DFT (PBEsol) gives the band of the C-H stretch of CH bonded to two C and Ru (5 modes per cell) at the reacting site before the step O-Ru(C5H5)* + H2O → O-Ru(OH)* + CpH (earlier: RuCp2 binds at O-H and loses Cp as CpH) on (101) surface of α-cristobalite SiO2 with 4.9 Q³ silanols/nm² (cell area 1.6 nm²) (remark: not checked against measurements) an infrared intensity (per cell, field normal to the surface) of 4.4 km/mol. rev-vdW-DF2 predicts that the band of the Si-N stretch of NH bonded to Mo and Si (mixed with the Si-N stretch of NH2 bonded to Si; Mo-N stretch of NH bonded to Mo and Si; one mode per cell) at the reacting site after the step N-H* + Mo(NtBu)2(NMe2)2 → N-Mo(NtBu)2(NMe2)* + HNMe2 on β-Si3N4(0001) with 6.0 NH2 and 6.0 NH per nm² (1.5 nm² cell) (remark: not checked against measurements; the product may have lower forms) has an infrared intensity (per cell, field normal to the surface) of 210 km/mol. r2SCAN+rVV10 predicts that the band of the antisymmetric C-H stretch of CH3 bonded to N (mixed with the C-H stretch of CH3 bonded to N; the 2nd highest in wavenumber of 3 such; 9 modes per cell) at the reacting site after the step Ti(NMe2)4 → Ti(NMe2)3* + NMe2* on bare Ir(111) (1.0 nm² cell) (remark: not checked against measurements; the product may have lower forms) has an infrared intensity (per cell, field normal to the surface) of 36 km/mol. DFT (PBEsol) predicts that the band of the C-H stretch of CH3 bonded to N (the 3rd highest in wavenumber of 3 such; one mode per cell) at the reacting site after the step SiMe3(NMe2) → SiMe3* + NMe2* on bare hexagonal La2O3(0001) (1.2 nm² cell) (remark: not checked against measurements; the product may have lower forms) has an infrared intensity (per cell, field normal to the surface) of 4.8 km/mol. rev-vdW-DF2 predicts that the band of the skeletal bend at CH bonded to two C and Ru (mixed with the antisymmetric Ru-C stretch of CH bonded to two C and Ru; 4 modes per cell) at the reacting site after the step RuCp2 → Ru(C5H5)* + C5H5* on Ru(0001) with hcp-site O at one-quarter-monolayer coverage in a (2×2) arrangement (cell area 1.0 nm²) (remark: not checked against measurements; another conformer than in r2SCAN+rVV10; the product may have lower forms) has an infrared intensity (per cell, field normal to the surface) of 0.1 km/mol. rev-vdW-DF2 predicts that the band of the O-H stretch of OH bonded to Ga and In (one mode per cell) at the reacting site after the step O-H* + AlMe3 → O-AlMe2* + CH4 on amorphous InGaZnO4 with 6.9 OH/nm² (cell area 1.2 nm²) (remark: not checked against measurements; one small patch, and a learned potential made the glass; the product may have lower forms) has an infrared intensity (per cell, field normal to the surface) of 22 km/mol. rev-vdW-DF2 predicts that the band of the twist of SiH2 bonded to Ge and Si (mixed with the rock of SiH3 bonded to Si; one mode per cell) at the reacting site after the step Si2H6(g) → Si2H5* + H* (at two bonded surface atoms (bare Si and bare Ge)) on otherwise H-saturated Si(110) surface (cell area 1.3 nm²) (remark: not checked against measurements; the product may have lower forms) has an infrared intensity (per cell, field normal to the surface) of 0.8 km/mol. DFT (PBEsol) gives the band of the bend of CH bonded to two C and Ru (the 4th highest in wavenumber of 5 such; 2 modes per cell) at the reacting site after the step O-H* + RuCp2 → O-Ru(C5H5)* + CpH on surface-hydroxylated α-Al2O3(0001) with bridge-bonded OH at an areal density of 15.3 nm⁻² (cell area 1.4 nm²) (remark: not checked against measurements; the product may have lower forms) an infrared intensity (per cell, field normal to the surface) of 3.9 km/mol.